fluorinated monoclinic HfO2(001), with 7.6 bridging F per nm², recoil ejection of HfF from the surface, kick along the outward normal to the group HfF as a whole with ligands that it shared with its neighbours, which has 4 Hf-O, 1 Hf-F and 1 F-Hf bonds to the surface and whose Hf lies 1.13 Å below the highest atom, 1.06 nm² cell at 0 K, one trajectory after a recoil of 14.26 eV
functional: r2SCAN molecular dynamics
remark: may be off, as the trajectory didn't conserve energy well
upward displacement of the HfF after 15.18 fs: 0.550 angstrom
upward displacement of the HfF after 31.57 fs: 1.07 angstrom
upward displacement of the HfF after 49.51 fs: 1.57 angstrom
upward displacement of the HfF after 69.26 fs: 2.03 angstrom
upward displacement of the HfF after 98.45 fs: 2.52 angstrom
upward displacement of the HfF after 137.65 fs: 3.03 angstrom